Simulation summary

At the RPBE level, rhombohedral germanium arsenide(0001) (space group R3m) (slab: large) shows an E$_{ads}$ of COOH (RPBE) of 0.11 eV, an E$_{ads}$ of HCOO (RPBE) of -0.03 eV and a RPBE adsorption energy difference (COOH minus HCOO) of 0.14 eV.
According to RPBE, the (110) facet of tetragonal copper cadmium gallium sulfide (Cu$_{2}$Cd$_{5}$GaS$_{8}$) (space group P-42m) (slab: large) has an E$_{ads}$ of COOH (RPBE) of -0.82 eV, an E$_{ads}$ of HCOO (RPBE) of -0.18 eV and a RPBE adsorption energy difference (COOH minus HCOO) of -0.64 eV.
At the RPBE level, trigonal diiron silicide(11-20) (space group P-3m1) (slab: large) shows an E$_{ads}$ of COOH (RPBE) of -0.54 eV, an E$_{ads}$ of HCOO (RPBE) of -1.21 eV and a RPBE adsorption energy difference (COOH minus HCOO) of 0.67 eV.
According to RPBE, the (111) facet of tetragonal NiCu$_{2}$Au$_{13}$ intermetallic (space group I4/mmm) has an E$_{ads}$ of COOH (RPBE) of -0.13 eV, an E$_{ads}$ of HCOO (RPBE) of -0.33 eV and a RPBE adsorption energy difference (COOH minus HCOO) of 0.20 eV.
At the RPBE level, the (011) surface of CoSbTe2 (space group Immm) (slab: large) shows an E$_{ads}$ of COOH (RPBE) of 0.23 eV, an E$_{ads}$ of HCOO (RPBE) of -0.13 eV and a RPBE adsorption energy difference (COOH minus HCOO) of 0.37 eV.
At the RPBE level, the (100) surface of Co2SbTe2Se (space group P21/c) (slab: large) shows an E$_{ads}$ of COOH (RPBE) of -0.04 eV, an E$_{ads}$ of HCOO (RPBE) of -0.41 eV and a RPBE adsorption energy difference (COOH minus HCOO) of 0.36 eV.
At the RPBE level, the (001) surface of ReAu2AlSi (space group P4/nmm) (slab: large) shows an E$_{ads}$ of COOH (RPBE) of -0.08 eV, an E$_{ads}$ of HCOO (RPBE) of -0.34 eV and a RPBE adsorption energy difference (COOH minus HCOO) of 0.26 eV.
According to RPBE, the (001) surface of Co5GeB2 (space group I4/mcm) (slab: large) has an E$_{ads}$ of COOH (RPBE) of -0.49 eV, an E$_{ads}$ of HCOO (RPBE) of -0.81 eV and a RPBE adsorption energy difference (COOH minus HCOO) of 0.32 eV.
According to RPBE, the (110) facet of tetragonal copper cadmium indium sulfide (Cu$_{2}$Cd$_{5}$InS$_{8}$) (space group P-42m) (slab: large) has an E$_{ads}$ of COOH (RPBE) of -0.82 eV, an E$_{ads}$ of HCOO (RPBE) of -0.19 eV and a RPBE adsorption energy difference (COOH minus HCOO) of -0.63 eV.
According to RPBE, tetragonal B2 Co1 Ge1 Mn4(001) (space group I4/mcm) (slab: large) has an E$_{ads}$ of COOH (RPBE) of -1.17 eV, an E$_{ads}$ of HCOO (RPBE) of -2.00 eV and a RPBE adsorption energy difference (COOH minus HCOO) of 0.83 eV.
According to RPBE, the (001) surface of CuTe (space group P4/nmm) (slab: large) has an E$_{ads}$ of COOH (RPBE) of 0.81 eV.
According to RPBE, the (001) facet of tetragonal CuAu$_{4}$Be intermetallic (space group P4/mmm) has an E$_{ads}$ of COOH (RPBE) of 0.32 eV, an E$_{ads}$ of HCOO (RPBE) of 0.17 eV and a RPBE adsorption energy difference (COOH minus HCOO) of 0.15 eV.